{"compound": "amorphous HfO2 with 6.7 OH per nm²", "system": "reaction O-H* + HfCp(NMe2)3 → O-Hf(C5H5)(NMe2)2* + HNMe2 (HfCp(NMe2)3 = (cyclopentadienyl)tris(dimethylamido)hafnium) at a full inhibitor layer of acetylacetone (enol) (bound by Hacac + OH* → C5H7O2* + H2O; 3.3 per nm²), 1.19 nm² cell", "method": "rev-vdW-DF2//r2SCAN+rVV10", "remark": "not checked against measurements; a surface atom is drawn up, over an unknown barrier; one patch of a glass that a learned potential made", "reaction energy with the products still adsorbed, referenced to the separated reactants [eV]": 0.66, "reaction energy to the fully separated products, referenced to the separated reactants [eV]": 0.74}
{"compound": "scission of surface-bound Ru(CH2CHCHCH2)(CO)3 into surface-bound Ru(CO)3 and CH2CHCHCH2 on Ru(0001)", "method": "harmonic transition-state theory on RPBE//rev-vdW-DF2", "log₁₀ of the forward rate constant kf (s⁻¹) at 200 °C": 10.1, "log₁₀ of the forward rate constant kf (s⁻¹) at 300 °C": 10.6, "log₁₀ of the forward rate constant kf (s⁻¹) at 400 °C": 11.0, "300 °C reverse rate constant per site at unit coverages, log10(k/s⁻¹)": 8.5, "log10 of the reactive sticking probability at 300 °C": 0.0}
{"compound": "amorphous SiO2 with 4.1 OH per nm²", "system": "reaction O-H* + MoF6 → O-MoF5* + HF at a full inhibitor layer of acetic acid (bound by AcOH + OH* → C2H3O2* + H2O; 3.4 per nm²), 1.45 nm² cell", "method": "HSE06-D3(BJ)//r2SCAN+rVV10", "remark": "not checked against measurements; one patch of a glass that a learned potential made; the slab has a lower form", "transition-state energy referenced to the reactants at infinite separation [eV]": 1.86, "activation energy from the adsorbed state [eV]": 2.22, "reaction energy with the products still adsorbed, referenced to the separated reactants [eV]": 1.36, "reaction energy to the fully separated products, referenced to the separated reactants [eV]": 1.02}
{"compound": "interstitial O in amorphous InGaZnO4 (cooling rate of 3 × 10¹² K/s)", "system": "at a site where it rests at charge 0 as a peroxide ion, with O bonded to Ga at 1.98 Å, In at 2.13 Å, and O bonded to Zn at 2.01 Å, In at 2.23 Å", "method": "HSE06", "remark": "a learned potential made the glass; not checked against measurements, and a related check on crystals missed; one site in one model", "E(0/2−) - E_VBM [eV]": 1.67}
{"compound": "gas-phase Sr(O2CH)⁺ production via e⁻ + Sr(O2CH)2 → Sr(O2CH)⁺ + O2CH + 2e⁻", "method": "PBE0-D3(BJ)//ωB97X-D3(BJ)", "remark": "not checked against measurements", "thermodynamic threshold energy at 0 K [eV]": 10.57}
{"compound": "a single Cu adatom on Mo(110) with Si in a quarter of its top layer", "method": "PBEsol", "remark": "the same calculation in r2SCAN+rVV10 missed its lab check on metal adatoms; the added element's arrangement is assumed", "Ead, free-atom reference (negative for exothermic adsorption) [eV]": -3.628}
{"compound": "aqueous [Ce(HO2)(OH)(H2O)5]⁺", "system": "dodecahedral, doublet, ligand bound by 1 O and 1 OH, protonated at coordinated O; ligand, in any protonation state: peroxide", "method": "ωB97M-V/SMD//B3LYP-D4 with 12 explicit outer waters", "total outer-water charge (IAO) [e]": 0.17}